DFT results

Sc3Rh2PdGa3 (P31m), neutral Ga vacancy, 27-atom cell
functional: r2SCAN meta-GGA
density of electronic states g(E) within roughly 0.4 eV on either side of the Fermi level: 0.604 states/eV per atom

ZrPd12Bi3 (P4/mmm), neutral Bi vacancy (site 2 of 2), 32-atom cell, from the pure elements
functional: GGA-PBEsol
formation energy E_f: 1.75 eV

Pt2Al intermetallic (Pnma, #62)
functional: vdW-DF2
computed energy band gap: 0.00 eV

MnFe2PdNi2 intermetallic (P4/mmm, #123), (110) facet, 3.7 Å slab
functional: GGA-PBEsol
E_vac − EF: 4.67 eV